{"compound": "Ga₂In₂NAs₃", "space_group": "#8", "method": "hybrid DFT (HSE06)", "alloy formation enthalpy from the Cm parent compounds Ga₄NAs₃ and In₄NAs₃ [meV/atom]": -18.76}